Calculations on the gas-phase protolysis MoO2(acac)2 + HCl → MoO2(acac)Cl + Hacac (Hacac: acetylacetone (enol), acac: acetylacetonate) with ωB97X-D3(BJ) yield a Mo-Cl distance (new bond in the first product) of 2.30 Å, a Mo-Cl Mayer bond order (new bond in the first product) of 0.99, a Hirshfeld charge on the Mo in the first product of 0.92 e, a H-O distance (new bond in the second product) of 1.01 Å and a H-O Mayer bond order (new bond in the second product) of 0.86.
With ωB97X-V, we obtain for the exit-channel complex of the gas-phase MoHCl$_4$ + AlH$_3$ → MoH$_2$Cl$_3$ + AlH$_2$Cl ligand exchange (doublet) a Mo-Cl distance (bond that the reaction breaks) of 4.46 Å, a Mo-Cl Mayer bond order (bond that the reaction breaks) of 0.00, a Al-H distance (bond that the reaction breaks) of 2.57 Å, a Al-H Mayer bond order (bond that the reaction breaks) of 0.00, a Mo-H distance (bond that the reaction forms) of 1.72 Å and a Mo-H Mayer bond order (bond that the reaction forms) of 0.58.
With ωB97X-D3(BJ), we obtain for the Mo(CH$_3$)Cl$_4$ + Al(CH$_3$)$_3$ → Mo(CH$_3$)$_2$Cl$_3$ + Al(CH$_3$)$_2$Cl ligand-exchange transition state in the gas phase (doublet path, step 2 of 2) a Mo-Cl distance (bond that the reaction breaks) of 3.38 Å, a Mo-Cl Mayer bond order (bond that the reaction breaks) of 0.12, a Al-C distance (bond that the reaction breaks) of 2.76 Å, a Al-C Mayer bond order (bond that the reaction breaks) of 0.14, a Mo-C distance (bond that the reaction forms) of 2.14 Å and a Mo-C Mayer bond order (bond that the reaction forms) of 1.04.
Calculations on an intermediate of the gas-phase abstraction MoO2Cl2 + GeH3 → MoO2Cl + GeH3Cl (doublet, with both the old and the new bonds) with ωB97X-D3(BJ) yield a Mo-Cl distance (bond that the reaction breaks) of 2.48 Å, a Mo-Cl Mayer bond order (bond that the reaction breaks) of 0.47, a Ge-Cl distance (bond that the reaction forms) of 2.25 Å and a Ge-Cl Mayer bond order (bond that the reaction forms) of 0.73.